Computed values

## HfO2 [Pca21], Sc on Hf's site next to Ta on Hf's site, charge -1, spin 1/2, about C1 symmetry, nucleus: Sc with 7 O at 2.12 to 2.34 Å, part of the defect, 3.67 Å from the atom with the most spin
HSE06 results
remark: transition-metal guests' couplings missed their lab check; the electron may be partly the host's own
A(⁴⁵Sc) principal value of smallest magnitude: 0.04 MHz
principal ⁴⁵Sc hyperfine coupling constant (second largest in magnitude): -0.06 MHz
largest-magnitude principal value of the ⁴⁵Sc hyperfine tensor: 1.20 MHz
core spin-polarisation part of the isotropic HFCC of scandium-45: -0.22 MHz